Computed values

Calculations on TaTiAgBaO$_6$(110) (F$\bar{4}$3m) with r²SCAN yield a specific surface energy of 1.16 J/m2. With r²SCAN, we obtain for Ta$_6$O(11$\bar{1}$) (C2/c) a specific surface energy of 2.24 J/m2. With r2SCAN+rVV10, we obtain for PF$_3$·2HF(100) (P1) a specific surface energy of 0.13 J/m2. Calculations on AlZnSbSe(010) (Pmn2$_1$) with r2SCAN+rVV10 yield a specific surface energy of 0.46 J/m2. With r2SCAN+rVV10, we obtain for ordered Cs$_{0.5}$Na$_{3.5}$Br(110) (P4/mmm) a specific surface energy of 0.23 J/m2. With r²SCAN, we obtain for NiSrH$_3$(21$\bar{3}$0) (P6$_3$/mmc) (no spin) a specific surface energy of 0.73 J/m2. With GGA-PBEsol, we obtain for MgSi$_{11}$C$_{11}$(0001) (P3m1) (remark: may be polar) a specific surface energy of 1.84 J/m2. With r²SCAN, we obtain for Sn$_4$Au$_4$Hf$_3$(112) (I$\bar{4}$2m) (remark: may be polar) a specific surface energy of 1.38 J/m2. With r²SCAN, we obtain for the (105) surface of Sr7Bi2F10 (I4/mmm) a specific surface energy of 0.52 J/m2. With r2SCAN+rVV10, we obtain for CSe$_2$(110) (I$\bar{4}$2d) a specific surface energy of 0.22 J/m2. With r²SCAN, we obtain for V$_2$TiN$_3$(01$\bar{1}$2) (R$\bar{3}$m) a specific surface energy of 1.76 J/m2. With r²SCAN, we obtain for Ti$_5$Sb$_3$(11$\bar{2}$0) (P6$_3$/mcm) (remark: perhaps lowered by a distortion) a specific surface energy of 1.15 J/m2. Calculations on the (110) surface of Bi2Se3 (Fddd) with r2SCAN+rVV10 yield a specific surface energy of 0.34 J/m2. Calculations on the (11-1) surface of CsZnGaTe3 (C2/c) with r²SCAN yield a specific surface energy of 0.24 J/m2. With r2SCAN+rVV10, we obtain for W$_2$Si$_3$As$_3$SeS$_3$(11$\bar{2}$5) (P$\bar{6}$) (remark: may be polar) a specific surface energy of 1.01 J/m2. Calculations on BeCs$_4$Sb$_2$(10$\bar{1}$7) (R$\bar{3}$m) with r2SCAN+rVV10 yield a specific surface energy of 0.26 J/m2.